DFT results

crystal	space group	case	method	remark	result	experiment
TiNiGe	Pnma	holes	HSE06 + spin-orbit coupling	-	thermoelectric power at 900 K and a carrier density of 1e+18 cm⁻³ -22 μV/K; thermoelectric power at 900 K and a carrier density of 1e+19 cm⁻³ -21 μV/K; thermoelectric power at 900 K and a carrier density of 1e+20 cm⁻³ -13 μV/K; thermoelectric power at 900 K and a carrier density of 1e+21 cm⁻³ 50 μV/K	-
Mg$_2$Ba$_2$P$_3$	No. 12	T = 600 K	r²SCAN+rVV10	-	phonon frequency below which 50% of the heat is carried 42 cm⁻¹; phonon frequency below which 90% of the heat is carried 164 cm⁻¹	-
γ-manganese sulfide	-	T = 300 K	r²SCAN	-	phonon frequency below which 50% of the heat is carried 49 cm⁻¹; phonon frequency below which 90% of the heat is carried 86 cm⁻¹	-
PtSrAs	No. 194	-	PBEsol + spin-orbit coupling	-	electrical resistivity along the a axis at 300 K 32 micro-ohm cm; ρ$_c$(300 K) 680 micro-ohm cm	-
LaBN$_2$	No. 2	-	r²SCAN	without LO-TO splitting	highest optical phonon frequency at Γ 1215 cm⁻¹	-
hemimorphite (Zn$_4$Si$_2$O$_7$(OH)$_2$·H$_2$O)	-	-	r²SCAN	-	ε$_{inf}$ 2.67; ionic permittivity 3.14; n 1.64; birefringence 0.026; electronic zero-frequency reflectivity R(0) 0.058; electronic polarizability 19.6 Å³ per formula unit	refractive index = 1.62 (hemimorphite, at 589 nm, single value), size of the birefringence = 0.022 (hemimorphite, at 589 nm)
hexacelsian (barium aluminosilicate)	No. 147	electrons in the conduction band	HSE06 + spin-orbit coupling	-	thermoelectric power at 600 K and a carrier density of 1e+18 cm⁻³ -491 μV/K; thermoelectric power at 600 K and a carrier density of 1e+19 cm⁻³ -295 μV/K; thermoelectric power at 600 K and a carrier density of 1e+20 cm⁻³ -122 μV/K	-
V$_3$ZnO$_8$	No. 45	-	r²SCAN+U and HSE06	-	max. polar LO freq. 1023 cm⁻¹	-